Calculated properties

Formula & Space group & Method & Volume [Å³ per atom] \\
\hline
Ca$_2$LaTaO$_6$ & Pc, No. 7 & r2SCAN & 14 \\